Calculated properties

gas-phase reaction [BH2I]2 → 2 BH2I by ωB97M(2)//PBE0-D3(BJ) (remark: not checked against measurements) => dissociation enthalpy at 298 K 105.8 kJ/mol
cubic copper (Fm$\bar{3}$m), Si_Cu-C_i pair, 108-site supercell, pair separation 3.29 Å, 3 common host neighbors, C coordinated by 6 Cu by RPBE on rescaled r²SCAN geometries (remark: not checked against measurements) => binding energy (positive if they attract) -0.086 eV
thermally driven atomic layer deposition of NiSi$_2$ on the Si termination of NiSi$_2$(111) by alternating exposure to Ni(iPr-DAB)2 and then SiH$_3$Cl, doses: 10 Pa for 2 s then 100 Pa for 10 s, with 5 s purges, iPr-dad: 1,4-diisopropyl-1,4-diazabutadiene by a mean-field microkinetic model on optB88-vdW//rev-vdW-DF2 (worse than guessing on published processes) (remark: this model missed its lab check; growth from the precursor alone may be false; the model has no sink for the precursor's carbon, so any that stays limits growth; some by-products' volatility is assumed; no growth of NiSi2, with solid Si3N4 favoured; that may be false, as this functional puts deposition too far uphill) => net Ni growth per cycle (100 °C) 0.00 atoms/nm², net Si growth per cycle (100 °C) 0.00 atoms/nm²
β-Si$_3$N$_4$(0001) functionalized with 6.0 NH$_2$ and 6.0 NH per square nanometer, reaction N-SiH2(NEt2)* + N → N-SiH2(NEtCHMe)* + NH (hydrogen abstraction by a radical; following N-H* + SiH2(NEt2)2 → N-SiH2(NEt2)* + HNEt2; the grafted Si is bonded to one NH of the surface), simulation box cross-sectional area: 1.50 nm2 by r²SCAN+rVV10 (remark: not checked against measurements) => activation barrier (from the adsorbed state) 0.38 eV, transition-state energy (relative to the separated reactants) 0.36 eV, reverse barrier (from the adsorbed products) 0.21 eV, overall barrier (largest rise from any state to a later one, desorption included) 0.38 eV
the gas-phase dissociative ionization e⁻ + SiH3(NCO) → SiH2(NCO) + H⁺ + 2 e⁻ by r²SCAN-D4//ωB97X-D3(BJ) (remark: not checked against measurements) => thermochemical threshold energy at 0 K 17.30 eV
sp²-bonded a-BN, reaction B-N + H2 → B-H + H-N of one molecule with one B-N bond, single typical site: bond length 1.45 Å, B under attack with 3 N neighbors, departing N with 3 B neighbors and angles to the bond of 116° and 130° by PBE0-D3(BJ) on r²SCAN+rVV10 geometries (remark: not checked against measurements; the glass is a bond-switching model) => energy of the molecule beside the bond before it reacts (relative to the free gas and the empty glass) 1.16 eV
aluminum nitride (P6$_3$mc), ordered alloy with B substituting for 1 of 4 Al atoms, wurtzite phase, neutral Al$_3$BN$_4$ cell with P3m1 symmetry, B ordered in complete (0001) layers, under uniaxial tensile stress along [0001] by r2SCAN => true tensile stress (at 15% tensile strain) 51.6 GPa, true tensile stress (at 17.5% tensile strain) 50.7 GPa, true tensile stress (at 20% tensile strain) 45.6 GPa
the gas-phase reaction PhEt → cyclo[C(CHCH3)CHCHCHCHCH] + H, PhEt: ethylbenzene by a collision-limit estimate on PBE0-D3(BJ) with Lindemann falloff (remark: not checked against measurements) => log10 of an upper bound on the rate constant in s⁻¹ (300 °C, in 100 Pa of N2) -14.6
Mo at the Σ11 (113)[1$\bar{1}$0] symmetric tilt grain boundary of fcc Ir, one solute per 0.86 nm² of boundary area by r2SCAN (remark: only its sign was checked against measurements) => Rice-Wang change in the work of separation per solute atom (negative if embrittling) (solute at its most stable site on either fracture surface) 0.05 eV, change in the work of separation per area (solute at its most stable site on either fracture surface) 0.01 J/m²
surface reaction CH$_3$CH$_2$C(O)CHCHCCHCH* + O* ⟶ CH$_3$CH$_2$C(O)CCHCCHCH* + OH* on the Mo(110) slab by r²SCAN+rVV10//rev-vdW-DF2 (remark: not checked against measurements) => reaction energy (each species adsorbed separately) 0.55 eV
amorphous In-Ga-Zn oxide (In:Ga:Zn = 1:3:2), Zn atom (bonded to 5 O at 1.96 to 2.24 Å), defect-free, quenched sample 1 by HSE06 on r²SCAN geometries (remark: such values missed their lab check; a learned potential made the glass) => quadrupole coupling C_Q of ⁶⁷Zn -20.8 MHz
the gas-phase dissociative electron attachment e⁻ + COBr → CO + Br⁻ by CCSD(T)//ωB97X-D3(BJ) (remark: not checked against measurements) => thermochemical threshold energy at 0 K -3.43 eV